Calculated properties

## Cd1 Pt6 Sc1 [P4/mmm]
SevenNet-l3i5 (machine-learned potential) results
bulk modulus K: 195 GPa